DFT results

According to GFN1-xTB (tight binding), ordered AlP0.5As0.5 [R3m] has a Hill-averaged shear modulus G_H of 33.57 GPa, a modulus of elasticity (Hill average) of 86.62 GPa, a second-order elastic constant C11 of 122.0 GPa, a second-order elastic constant C12 of 47.34 GPa, a second-order elastic constant C13 of 38.04 GPa and a second-order elastic constant C33 of 127.5 GPa.

According to DFT (PBEsol), InGaAl2S5O [P1] (-3% biaxial strain in the (001) plane) has a calculated direct band gap of 1.773 eV.

According to DFT (PBEsol), CoCu2Al [Immm] (+1.5% biaxial strain in the (001) plane, other dimensions held) has a DOS within ~0.2 eV of E_F of 0.697 states/eV per atom, an avg. Fermi velocity v_F of 3.350 10⁵ m/s and an average in-plane stress (tensile positive) of 5.942 GPa.

At the SevenNet-l3i5 (machine-learned potential) level, NbBiCa2O6 [Pmm2] (remark: without LO-TO splitting) shows a highest Γ-point phonon frequency of 796 cm^-1.

At the DFT (PBE) level, Al6Co2Ir [P4/mmm] (at 4 GPa) shows a DOS within ~0.2 eV of E_F of 0.429 states/eV per atom.

At the optB86b-vdW level, GeIn3SbS7 [P3m1] shows a calculated VBM–CBM gap of 0.24 eV.

According to DFT-LDA, matlockite-type BaFI [P4/nmm] has an average electron effective mass of 0.44 m0.

At the DFT-LDA level, TaGe [F-43m] shows a DOS within ~0.2 eV of E_F of 0.812 states/eV per atom, an avg. Fermi velocity v_F of 3.909 10⁵ m/s, a second-order elastic constant C11 of 110.0 GPa, a second-order elastic constant C12 of 98.80 GPa and a second-order elastic constant C44 of -15.44 GPa.

At the HSE06@PBE level, ordered Ba0.5Sr0.5Cl2 [P4/mmm] shows a calculated direct band gap of 6.499 eV.

According to PBE+D3(BJ), ordered PtS0.6Se1.4 [Cm] has a calculated VBM–CBM gap of 0.00 eV.

When Ga0.8Al0.2As (alloy, F-43m) is measured, the band gap is 1.7 eV (film, host layers of quantum well solar cell). At the PW91 level, ordered Ga0.8Al0.2As [Cm] (+2% uniaxial strain along [010], other dimensions held) shows a calculated direct band gap of 0.251 eV.

According to DFT (PBE), Ni9LaMg2 [R-3m] (remark: doubtful) has a largest on-site spin moment of 0.006 μ_B and a spin polarisation of the electronic states near the Fermi level of -18.90 %.